First-principles data

Sn2Pt2S5Se3 [Pm], neutral S vacancy (site 5 of 5), 24-atom cell | B3PW91 | theoretical gap between filled and empty levels: 0.966 eV
GeSi7 [No. 160], aluminum on the silicon site (Al_Si) (site 12 of 14), 1 in 42 | HSE06 hybrid DFT | theoretical gap between filled and empty levels: 0.000 eV
Ag5F3Br2 [C2/m] | DFT (PBEsol) | theoretical gap between filled and empty levels: 0.000 eV
CaBi2O6 [No. 136], molybdenum on the bismuth site (Mo_Bi), 1 in 8 | BEEF-vdW | theoretical gap between filled and empty levels: 0.000 eV